DFT results

α-cristobalite SiO$_2$(101) slab bearing 4.9 single silanols (≡Si-OH) per square nanometer of surface, band of the skeletal bend at C bonded to Mo and O (mixed with the skeletal bend at Mo bonded to five C and O; the highest in wavenumber of 4 such; one mode per cell) at the reacting site after the step Mo(CO)6 → Mo(CO)5* + CO, computational cell 1.6 nm² in area
functional: r2SCAN+rVV10
remark: such values missed their lab check in r2SCAN+rVV10; the product may have lower forms
harmonic wavenumber: 610 cm-1
harmonic wavenumber with D in place of H: 610 cm-1